Computed values

1. Ca₆PdGe₂ (P6̄2m): r2SCAN net magnetic moment 0.02 μB per atom